DFT results

Formula, Space group, Case, Method, Remark, Result, lab value
ZrTaAlC (10-10), P6_3mc, 10.9 Å thick film, PET-MAD-S 1.6 (machine-learned potential), -, specific surface energy 2.64 J m⁻², -
Sb6SeTe8, C2/m, "freestanding sheet, 2-layer", rev-vdW-DF2, -, calculated direct band gap 0.512 eV, -
YHfP2, -, "(11-20)-oriented film, ~8 Å thick, indexed on the ordered crystal's axes, outermost Y replaced by Lu", HSE12s, -, vacuum work function 3.79 eV, -
MgCu4Bi, F-43m, "Pt substituting for Cu (Pt_Cu), site fraction 1/16", BLYP, -, density of electronic states g(E) within roughly 0.4 eV on either side of the Fermi level 0.325 states/eV per atom, -
Hg2SiTe4, I-42m, "neutral Si vacancy defect (Vac_Si), 35-atom cell, chemical potentials of the pure elements", LDA, doubtful: it includes the strain energy of another functional's geometry, defect formation enthalpy ΔH_f 2.93 eV, -
La6P3As2Bi, C2/m, -, HSE, -, calculated HOMO-LUMO gap 0.000 eV, -
BaAuSbSe3 (010), P2_1/m, 4.1 Å thick film, r2SCAN+SOC, -, IP 4.95 eV, -
Ti3NbGe8, C222, "neutral Ge vacancy (next to 5 Ge, 1 Nb and 4 Ti), 24-atom cell", r2SCAN+SOC, -, density of electronic states g(E) within roughly 0.4 eV on either side of the Fermi level 0.438 states/eV per atom, -
CdHgOSe (100), Pca2_1, 13.4 Å thick film, r²SCAN, -, calculated direct band gap 0.587 eV, -
Co2Se3, R-3c, -, LDA, -, formation energy per atom -0.39 eV atom⁻¹, -
PdAs2, Pa-3, -, PET-MAD-S 1.6 (machine-learned potential), -, formation energy per atom -0.34 eV atom⁻¹, -
Ag2La4HgSn, Pmmm, -, HISS, -, density of electronic states g(E) within roughly 0.4 eV on either side of the Fermi level 0.708 states/eV per atom; maximum zone-centre vibrational frequency of the computational cell 140.1 cm-1, -
Sc2PdCuAl4, Amm2, "(110) surface, 8.8 Å film", rev-vdW-DF2, doubtful: it includes the strain energy of another functional's geometry, specific surface energy 1.95 J m⁻², -
Mg2In7, P-31m, "(10-11) surface, 8.4 Å film", HSE, doubtful, density of electronic states g(E) within roughly 0.2 eV on either side of the Fermi level 0.350 states/eV per atom, -
PdNiIn2 (110), Fm-3m, 4.5 Å thick film, HSE, -, density of electronic states g(E) within roughly 0.2 eV on either side of the Fermi level 0.574 states/eV per atom, -
KIrSe2, R-3m, "(11-20) surface, 7.7 Å film", GGA-PBEsol, -, E_vac − E_CBM 3.33 eV, -
Y5SiSe4, I4/m, "(100) surface, 9.0 Å film", LDA, -, vacuum work function 2.74 eV, -
LiSnAs, R-3m, "neutral Sn-on-As antisite, 24-atom cell", TPSS, -, calculated HOMO-LUMO gap 0.000 eV, -
hexagonal Ga2S3, P61, -, LDA, doubtful: it includes the strain energy of another functional's geometry, formation energy per atom -0.75 eV atom⁻¹, Ga2S3 (Cc): formation enthalpy = -1.07 eV/atom (298 K)
MgRuCoSi, F-43m, -, GGA-PBEsol, -, bulk modulus B_0 196 GPa, -
HfTaS3Se, Pm, "sheet, 1 layer", rVV10, -, cleaving energy 0.43 J m⁻², -
Sr2ZnIn2, C2/m, -, HSE, -, density of electronic states g(E) within roughly 0.4 eV on either side of the Fermi level 0.555 states/eV per atom, -
MgCdHg2Te4 (11-20), R3m, 11.5 Å thick film, rMS-RPBEl, -, E_vac − E_CBM 4.02 eV, -
stannite Cu2HgSiTe4, I-42m, "Mo substituting for Cu, 1 in 8", GGA-PBEsol, doubtful, substitutional energy 2.81 eV, -
V5Al2, C2/m, "(001) surface, 6.6 Å film", HSE, -, density of electronic states g(E) within roughly 0.2 eV on either side of the Fermi level 0.654 states/eV per atom, -
Sc2TeS, P63/mmc, "(11-20) surface, 7.6 Å film", HISS, doubtful: it includes the strain energy of another functional's geometry, specific surface energy 0.91 J m⁻², -
SrRuFeGe2, I-4m2, "neutral Ru vacancy defect (Vac_Ru), 25-atom supercell", r²SCAN, -, density of electronic states g(E) within roughly 0.4 eV on either side of the Fermi level 0.469 states/eV per atom; spin polarization P close to the Fermi level -18.80 %; net spin magnetic moment per cell 11.93 μ_B; largest local magnetic moment (spin contribution) 2.612 μ_B, -
Sr2CuCrO3S, P4/nmm, "(100) surface, 5.8 Å film", r2SCAN+rVV10, doubtful: it includes the strain energy of another functional's geometry, specific surface energy 1.20 J m⁻², -
CdHg3Ge2Te8, C2, -, r2SCAN+rVV10, -, electron effective mass 0.11 m_0, -
LiTlHgTe2, C2/m, "(110) surface, 8.6 Å film", r²SCAN, -, IP 5.10 eV, -
Ge3C (100), Imm2, 9.3 Å thick film, GGA-PBEsol, -, vacuum work function 4.69 eV, -
TaMnIr2, P4/mmm, "Hf substituting for Ta (Hf_Ta), site fraction 1/8", GGA-PBEsol, -, length of lattice vector a 3.887 Å; c-axis length 3.761 Å; ⟨d⟩ from the doped site to its 12 NNs 2.753 Å; per-atom volume change ΔV/V_0 0.655 %, -